Computed values

crystal, case, method, remark, shift of the metal/oxide barrier for electrons (positive toward higher effective work function) [eV]
Ti_Hf in the TiN(111)/m-HfO2(001)/TiN(111) stack, "z = 2.8 Å from the electrode's outer plane, interface 1, 6 O coordination, 6.3×10¹³ cm⁻²", PBEsol, one site in one model; the oxide holds a little charge at the Fermi level; only its sign was checked against measurements, 0.07